## Li2YScSe4 [P2/m], neutral Li vacancy (site 1 of 2), 32-atom cell
r2SCAN+D3(BJ) results
theoretical width of the largest electronic gap close to E_F: 1.649 eV
theoretical electronic gap between occupied and empty levels: 0.000 eV

## SnSi7C8 [Pmm2], Ge substituting for Si (site 5 of 5), 14.3% Ge
PBEsol+D3 results
theoretical width of the largest electronic gap close to E_F: 1.026 eV
theoretical electronic gap between occupied and empty levels: 1.026 eV

## RbCu2Br3 [Cmcm, No. 63], I_Br (4-fold site), sublattice concentration 1/12
B3LYP results
theoretical width of the largest electronic gap close to E_F: 3.470 eV
theoretical electronic gap between occupied and empty levels: 3.470 eV

## NaBa2O6I [I4/mmm, No. 139]
WC results
theoretical width of the largest electronic gap close to E_F: 2.588 eV
theoretical electronic gap between occupied and empty levels: 2.588 eV

## InAl5P2As4 [P3m1, No. 156]
r2SCAN+SOC results
theoretical width of the largest electronic gap close to E_F: 0.898 eV
theoretical electronic gap between occupied and empty levels: 0.898 eV

## CsAg3Se2 [C2/m, No. 12], Mg_Ag (next to 6 Ag and 3 Se), sublattice concentration 1/18
mBEEF results
theoretical width of the largest electronic gap close to E_F: 0.748 eV
theoretical electronic gap between occupied and empty levels: 0.000 eV

## CdZnSeTe [Cc, No. 9], Hg_Zn, sublattice concentration 1/8
BEEF-vdW results
theoretical width of the largest electronic gap close to E_F: 0.689 eV
theoretical electronic gap between occupied and empty levels: 0.689 eV

## spinel TiS2
HSE06 hybrid DFT results
theoretical width of the largest electronic gap close to E_F: 0.265 eV
theoretical electronic gap between occupied and empty levels: 0.265 eV
experimental value: TiS2 (C6 (CdI2 type), P-3m1): optical gap 0.7 eV (298 K, near-stoichiometric, slightly Ti-rich)

## TiVO3 [R3c, No. 161], Mn_V, sublattice concentration 1/8
HSE06 hybrid DFT results
theoretical width of the largest electronic gap close to E_F: 0.990 eV
theoretical electronic gap between occupied and empty levels: 0.990 eV
total spin moment m_s of the cell: 2 μB
highest spin magnetic moment among all atomic sites: 4.478 μB

## InGa6Sb7 [P1, No. 1], B_Ga (site 1 of 3), sublattice concentration 1/12
MGGAC results
theoretical width of the largest electronic gap close to E_F: 1.240 eV
theoretical electronic gap between occupied and empty levels: 1.240 eV

## In4Ga2PAs5 [Pm, No. 6], In_Ga× (site 1 of 2), 24-atom supercell
MN15 results
theoretical width of the largest electronic gap close to E_F: 1.850 eV
theoretical electronic gap between occupied and empty levels: 1.850 eV

## Sr3BeN2O [P4/mmm, No. 123]
HSE06 hybrid DFT results
theoretical width of the largest electronic gap close to E_F: 2.041 eV
theoretical electronic gap between occupied and empty levels: 2.041 eV

## Cd4SeTe3 [Pm, No. 6]
HSE06 hybrid DFT results
theoretical width of the largest electronic gap close to E_F: 1.228 eV
theoretical electronic gap between occupied and empty levels: 1.228 eV

## In3TeSeS [P3m1, No. 156]
HSE06+D3 results
theoretical width of the largest electronic gap close to E_F: 1.074 eV
theoretical electronic gap between occupied and empty levels: 1.074 eV

## K2PbZrSe4 [P2/m, No. 10]
SOGGA results
theoretical width of the largest electronic gap close to E_F: 0.374 eV
theoretical electronic gap between occupied and empty levels: 0.374 eV

## LaBrI2 [P21/m]
r2SCAN meta-GGA results
theoretical width of the largest electronic gap close to E_F: 2.693 eV
theoretical electronic gap between occupied and empty levels: 2.693 eV